Computed values

We ran LDA on Cd2Zn8Se3S5Te2 (space group No. 5) (remark: doubtful: it includes the strain energy of another functional's geometry) and found that its energy of mixing from CdZn4Se4Te and CdZn4S4Te in the Imm2 structure is 7.274 meV/atom.
When CdZn4SeS3Te (space group C2) is calculated with HSE06 (remark: doubtful: it includes the strain energy of another functional's geometry), the energy of mixing from CdZn4Se4Te and CdZn4S4Te in the Imm2 structure is 4.760 meV/atom.